DFT results

Compound; Symmetry; Case; Theory; Remark; Result
α-molybdic oxide; Pnma, orthorhombic; Sb atom occupying a Mo lattice site; HSE06; -; "(0/-1) thermodynamic transition level above the valence band edge 2.31 eV; (0/-1) thermodynamic transition level below the conduction band edge 1.23 eV"
tetradymite-type Sb2Te2Se; R-3m; interstitial H; HSE06; -; "(+1/0) thermodynamic transition level above the valence band edge 0.35 eV; (+1/0) thermodynamic transition level below the conduction band edge 0.00 eV"
RhSbSe; P2_13, cubic; Br atom occupying a Se lattice site; r²SCAN with HSE06 band edges; further charges may be stable; "(+1/0) thermodynamic transition level above the valence band edge 1.14 eV; (+1/0) thermodynamic transition level below the conduction band edge 0.05 eV"
monoclinic lanthanum vanadate; -; Zr atom occupying a La lattice site; r²SCAN with HSE06 band edges; further charges may be stable; "(+1/0) thermodynamic transition level above the valence band edge 3.93 eV; (+1/0) thermodynamic transition level below the conduction band edge 1.22 eV"